According to r2SCAN, rhombohedral AuScTe (space group R-3m, No. 166) has a net moment of 0.00 μB/atom.